First-principles data

formula  theory  shortest distance across [Å]  interface dipole [eV]
rhombohedral Bi (0001) grown on cubic MnSe (100)  r²SCAN+rVV10  3.25  -0.19